First-principles data

crystal  case  theory  remark  core-level C 1s binding energy (from the vacuum level of the adsorbate-free surface, calibrated to one measured line) [eV]
SiO$_{2}$(101) (α-cristobalite, single SiOH: 4.9 nm⁻²)  C atom (bonded to H, O and 2 C; one of 4 alike) of intact adsorbed Zr(OiPr)4, areal coverage of 0.61 per square nanometer  HSE06 ΔSCF on r2SCAN+rVV10 geometries  its lab check passed, but had no case like this; at best metastable, as a reacted form is lower  291.42